First-principles data

Q: What does PET-OMAD-S+D3(BJ) (machine-learned potential) give for ordered In0.5Al0.5P [#115] (+0.5% axial strain in the [110] direction) (remark: without LO-TO splitting)?
A: The highest optical phonon frequency at Γ is 426 cm-1.